Simulation summary

When a neutral Al vacancy (site 2 of 6) in TaNb3Al12 (space group P2/m) (32-atom cell) is calculated with HSE06, the average DOS within approximately ±0.4 eV of the Fermi level is 0.300 states/eV per atom.